Simulation summary

With PBEsol ΔSCF on r2SCAN+rVV10 geometries, we obtain for a C atom (in C9H17N2O3Zr; bonded to H, 2 C and Zr; one of 5 alike) of the adsorbed product of the step O-Zr(C5H5)(NMe2)2* + O3 → O-Zr(C5H5)(NMe2)(NMeCH2-OOOH)* (earlier: ZrCp(NMe2)3 binds at O-H and loses NMe2 as HNMe2) on α-cristobalite SiO₂ (101) with silanol number αOH = 4.9 nm⁻² (single silanols) (adsorbate coverage of 0.61 per nm²) (remark: not checked against measurements; the product may have lower forms) a carbon 1s core-level binding-energy shift relative to carbon bonded to H, 2 carbon and Zr in gaseous cyclopentadienyltris(dimethylamino)zirconium of 0.33 eV. Calculations on a C atom (bonded to 3 H and O) of intact adsorbed SiMe3(OMe) on bare monoclinic HfO2(-111) (coverage 0.76 per nm²) with PBEsol ΔSCF on r2SCAN+rVV10 geometries (remark: not checked against measurements) yield a ΔBE(C 1s) referenced to C with 3 H neighbors and one O neighbor in gaseous SiMe3(OMe) of -0.17 eV.